Computed values

CaKP in #129 by r2SCAN → bulk modulus 26 GPa
Cu<sub>2</sub>SiS<sub>3</sub> in #36 by r2SCAN → net moment 0.00 μB per atom
Pt<sub>2</sub>LaCa<sub>2</sub> in #148 by r2SCAN → density 7.67 g/cm³, energy above competing phases 39 meV/atom, cohesive energy 4.85 eV/atom, states at Fermi level 0.64 per eV per atom
NbCaO<sub>4</sub> in #14 by HSEsol → volume 12.2 Å³ per atom
MgPt2Si2 in P21/m, (10-1) surface by r2SCAN → surface energy 1.05 J/m²
VNi<sub>3</sub>Te<sub>4</sub> in #215 by r2SCAN → largest atomic moment 1.01 μB, magnetisation 0.15 T, size of the spin polarisation at Fermi level 18 %, lead of parallel spins over the best other order 12 meV per magnetic atom
ReN<sub>2</sub>(021) in #14 by r2SCAN → work function 5.42 eV
Be<sub>2</sub>ZnTe<sub>3</sub> in #9 by HSE06 → calculated band gap 2.77 eV
CuGeAsTe in #160 by r2SCAN+rVV10 → bulk modulus 66 GPa
monoclinic MoO<sub>2</sub> by r2SCAN0 → net moment 0.00 μB per atom
LiGaSe2 in Pna21 by r2SCAN → bulk modulus 39 GPa
Au<sub>3</sub>LaSr in #63 by r2SCAN → energy of formation -0.81 eV per atom